With r2SCAN on r2SCAN+rVV10 geometries, we obtain for a surface Ru atom (bonded to 9 Ru, and to Cl of the adsorbate; 1.2 Å below the adsorbate-free surface's top heavy atom) beside intact adsorbed SiCl4 on Ru(0001), with a quarter layer of O in hcp hollows (2×2) (coverage 0.99 per nm²) (remark: at best metastable, as a reacted form is lower) a ground-state q_Bader(Ru) of 0.04 e and a Ru Bader charge (core-hole state, incl. hole charge) of -0.23 e.